Simulation summary

Compound  Space group  Functional  Result  measured
alpha-titanium(III) oxide  -  r2SCAN  modulus of rigidity (G) 97 GPa; Young's modulus 255 GPa  shear modulus = 94.5 GPa
Mg₂LiGeP₃  Cc  TASK  calculated min. direct gap minus Eg (TASK mGGA) 0.13 eV  -